Calculated properties

β-germanium diselenide, As$_\text{Ge}$, atomic position 4e: 0.16, 0.5, 0.3 by r2SCAN+rVV10 with HSE06 band edges -> (+1/0) charge transition level above the VBM 0.96 eV, (+1/0) charge transition level below the CBM 1.47 eV, (0/-1) charge transition level above the VBM 1.45 eV, (0/-1) charge transition level below the CBM 0.99 eV
Ge1 O8 Si3 in P3$_{2}$21, P$_\text{Si}$, 3a: 0.73, 0, 2/3 by HSE -> (+1/-1) charge transition level above the VBM 5.23 eV, (+1/-1) charge transition level below the CBM 1.74 eV
Ca$_{2}$SnO$_{4}$ (calcium orthostannate) in Pbam, Al$_\text{Sn}$ by r2SCAN with HSE06 band edges -> (0/-1) charge transition level above the VBM 1.22 eV, (0/-1) charge transition level below the CBM 3.28 eV
H6 Hf1 K2 in P-62m, V$_\text{H}$, 3g site at (0.69, 0, 0.5) by HSE -> (+1/0) charge transition level above the VBM 2.86 eV, (+1/0) charge transition level below the CBM 2.03 eV, (0/-1) charge transition level above the VBM 4.64 eV, (0/-1) charge transition level below the CBM 0.24 eV
As3 Be2 P1 Si2 in C2, V$_\text{As}$, Wyckoff 4c, x = 0.25, y = 0.26, z = 0.77 by DD-RSH-CAM -> (+1/0) charge transition level above the VBM 0.82 eV, (+1/0) charge transition level below the CBM 0.83 eV, (0/-1) charge transition level above the VBM 1.41 eV, (0/-1) charge transition level below the CBM 0.24 eV
perovskite BaZrS3 in Pnma, interstitial H by r2SCAN+rVV10 with HSE06 band edges -> (+1/0) charge transition level above the VBM 1.81 eV, (+1/0) charge transition level below the CBM 0.00 eV
Li6NBr3 in Ibca, N vacancy, site 8b at 0.25 0.25 0.25 by DD-RSH-CAM -> (+3/+1) charge transition level above the VBM 2.03 eV, (+3/+1) charge transition level below the CBM 2.91 eV
α-calcium fluoride, V$_\text{Ca}$ by HSE (remark: the host may rearrange around v_Ca(+1); a lower state of v_Ca(+1) may be missing; the host may rearrange around v_Ca(0)) -> (+1/0) charge transition level above the VBM 1.12 eV, (+1/0) charge transition level below the CBM 8.33 eV